DFT results

Experiment gives Ba5Nb4O15 (P-3m1) a band gap of 3.85 eV (layered perovskite). r²SCANh gives hexagonal perovskite Ba<sub>5</sub>Nb<sub>4</sub>O<sub>15</sub> a theoretical bandgap of 4.05 eV.
r2SCAN meta-GGA gives a (102) slab of Co<sub>6</sub>Ge<sub>2</sub>B (space group Amm2) a γ<sub>surf</sub> of 1.70 J/m².
r²SCAN+rVV10 predicts that RbAu<sub>4</sub>Bi<sub>4</sub> (space group P4<sub>2</sub>/nmc) has a theoretical bandgap of 0.00 eV.
r²SCAN+U gives KCu<sub>2</sub>Mg<sub>2</sub>V<sub>3</sub>O<sub>12</sub> (space group C2/c) a formation energy of -2.24 eV per atom.
r²SCAN+U with independent particles and HSE06's gap gives double perovskite La<sub>2</sub>MgMnO<sub>6</sub> (gap: HSE06, wavelength: 193, thickness: 500) a spread in the absorption edge across light polarizations of 0.10 eV, an absorption coefficient at 193 nm of 41.79 per μm, a photovoltaic efficiency limit for an absorber thickness of 500 nm of 0.0 %, a high-frequency dielectric constant ε<sub>∞</sub> in the independent-particle approximation of 4.79 and an Abbe's number of 24.5.
r2SCAN meta-GGA gives Ta4GaC3 (space group P63/mmc) a current spin polarization P (majority minus minority) of 0.00 %, a minimum directional plasma frequency of 3.69 eV, an intraband plasma frequency maximised over crystal directions of 4.20 eV, a ρλ figure of merit of 17.0 10⁻¹⁶ Ω m², a best-axis ρλ product of 15.7 10⁻¹⁶ Ω m² and a resistivity–mean free path product along the least favorable axis of 20.5 10⁻¹⁶ Ω m².
HSE06 hybrid DFT gives monoclinic Lu<sub>4</sub>Al<sub>2</sub>O<sub>9</sub> a theoretical minimum direct energy gap of 5.76 eV, a theoretical band gap in the presence of spin-orbit coupling of 5.73 eV, a density ρ of 7.64 g cm⁻³ and an energy relative to the most stable decomposition products of 30 meV atom⁻¹.
Boltzmann equation in r²SCAN predicts that ZnAl2GeN4 (space group I-42m) has an off-diagonal share of the lattice thermal conductivity at 300 K from r2SCAN Boltzmann transport of 0.23 %, a highest-to-lowest directional ratio of lattice thermal conductivity κ<sub>l</sub> at 300 K obtained by solving the BTE with r2SCAN force constants of 1.11, a κ<sub>lat</sub> along the lowest-conductivity axis (T = 300 K, r²SCAN) of 74.0 W/m·K, an average relative linewidth ⟨Γ/ω⟩ at 300 K from the r2SCAN phonon Boltzmann equation of 0.43 % and a lattice thermal conductivity (κ<sub>xx</sub> + κ<sub>yy</sub> + κ<sub>zz</sub>)/3 at 300 K (r2SCAN, BTE) of 79.10 W/m·K.
r2SCAN meta-GGA gives ordered Y<sub>2</sub>Se<sub>0.5</sub>S<sub>2.5</sub> (space group C2/m) a BTE-calculated LTC along the a axis at 300 K using r2SCAN of 3.44 W/m·K, a κ<sub>lat</sub>,b (300 K, BTE, r2SCAN) of 6.61 W/m·K, a lattice contribution to the c-axis thermal conductivity at 300 K from Boltzmann transport theory at the r2SCAN level of 1.97 W/m·K, a r2SCAN BTE mean free path Λ<sub>50</sub> at 50% thermal conductivity accumulation at 300 K of 23.8 nm, an average LTC at 300 K excluding isotope scattering, from r2SCAN Boltzmann transport calculations of 3.90 W/m·K and a Γ<sub>4ph</sub>/Γ<sub>total</sub> of heat-carrying phonons at 300 K (r2SCAN, BTE) of 6.0 %.
the Boltzmann equation for a metal (on r²SCAN's electron-phonon coupling, with PBEsol's spin-orbit correction) predicts that TiW3 (space group Fm-3m) has an electron mean free path λ at 300 K (r2SCAN, with any SOC correction) of 8.7 nm, a phonon-limited electrical resistivity at 300 K (r2SCAN, including any spin-orbit correction) of 8.33 μΩ·cm, a r2SCAN resistivity of a square wire of width 8 nm at 300 K, including any spin-orbit correction of 17.3 μΩ·cm, an electron transport relaxation time τ<sub>tr</sub> at 300 K (Drude model, r2SCAN, incl. any SOC correction) of 11.4 fs, a maximum-to-minimum directional resistivity ratio from r2SCAN with any spin-orbit coupling correction of 1.00 and a phonon-limited resistivity at 300 K along the most conductive direction (r2SCAN, with any spin-orbit correction) of 8.33 μΩ·cm.
Boltzmann equation in the hybrid HSE06 predicts that zircon ScVO<sub>4</sub> has a relative coherence contribution to the lattice thermal conductivity at 300 K (BTE, HSE06) of 21.84 %, a lattice thermal conductivity anisotropy ratio κ<sub>max</sub>/κ<sub>min</sub> at 300 K (BTE, HSE06) of 1.01, a phonon thermal conductivity κ<sub>ph</sub> in the direction where it is lowest, from the Boltzmann equation with HSE06 at 300 K of 3.49 W/m·K, a mode-averaged phonon linewidth normalized by frequency at 300 K with the HSE06 hybrid functional of 4.4 % and a directionally averaged HSE06 κ<sub>L</sub> at 300 K of 3.52 W/m·K.
r²SCAN+rVV10 predicts that SrBi<sub>2</sub>O<sub>6</sub> (space group P-31m) has a BTE-calculated LTC along the a axis at 300 K using r2SCAN of 7.62 W/m·K, a κ<sub>lat</sub>,b (300 K, BTE, r2SCAN) of 7.62 W/m·K, a lattice contribution to the c-axis thermal conductivity at 300 K from Boltzmann transport theory at the r2SCAN level of 4.16 W/m·K, a r2SCAN BTE mean free path Λ<sub>50</sub> at 50% thermal conductivity accumulation at 300 K of 39.0 nm, an average LTC at 300 K excluding isotope scattering, from r2SCAN Boltzmann transport calculations of 6.47 W/m·K and a Γ<sub>4ph</sub>/Γ<sub>total</sub> of heat-carrying phonons at 300 K (r2SCAN, BTE) of 4.6 %.
HSE06 hybrid DFT gives TlAs<sub>3</sub>O<sub>8</sub> (space group C2/c) an average volume per atom of 14.6 Å3/atom.
r2SCAN meta-GGA gives a (011) slab of Zr<sub>3</sub>GeC (space group Cmcm) an E<sub>vac</sub> − E<sub>F</sub> of 3.62 eV.
r²SCAN, with independent particles predicts that Y<sub>6</sub>BiO<sub>12</sub> (space group R-3) has an imaginary refractive index k of the film at 193 nm of 0.31 and an index of refraction of the film at 193 nm of 2.67.
r²SCAN+U with independent particles and HSE06's gap gives CrTa2O6 (space group P21/c) (gap: HSE06, wavelength: 193, thickness: 500) a spread in the absorption edge across light polarizations of 0.08 eV, an absorption coefficient at 193 nm of 69.19 per μm, a photovoltaic efficiency limit for an absorber thickness of 500 nm of 25.8 % and a high-frequency dielectric constant ε<sub>∞</sub> in the independent-particle approximation of 6.76.